When the Nb-Cu compound Nb5Cu (space group P4/mmm) is calculated with r2SCAN+SOC, the DOS near E_F (about ±0.2 eV) is 0.981 states/eV per atom. When In2Al2PSb3 (space group P3m1) is calculated with PET-MAD-S 1.6 (machine-learned potential), the compression modulus is 51 GPa. We ran PET-OMAD-S (machine-learned potential) on VB3 (space group R-3m) (remark: without LO-TO splitting) and found that its ω_max(Γ) is 978 cm^-1. When the Ni-Au-Pb compound Ni2AuPb (space group P4/mmm) is calculated with OFR2, the formation energy is 0.15 eV atom⁻¹. When Ru3NiAl4 (space group Pmmm) is calculated with BLYP, the calculated band-gap energy is 0.00 eV. When Zn2Al2Se3Te2 (space group P-3m1) is calculated with SCAN, the hole effective mass (harmonic mean over directions) is 0.631 m_e. We ran HSE06 on the La-Co-Ga compound LaCoGa3 (space group I4mm) (using the LaCoSi3 cell parameters) and found that its DOS near E_F (about ±0.2 eV) is 0.538 states/eV per atom. We ran HSE06 on the Ta-W compound Ta3W (space group P4/mmm) and found that its calculated band-gap energy is 0.00 eV.